A15 AuV₃ in Pm3̄n | PBEsol (remark: doubtful) | DOS near EF (about ±0.4 eV): 1.391 states/eV per atom
trigonal Ti₂HfN₃ in P3̄m1, point defect F_N (next to 6 Ti), site fraction 1/12 | PBEsol | DOS near EF (about ±0.4 eV): 0.409 states/eV per atom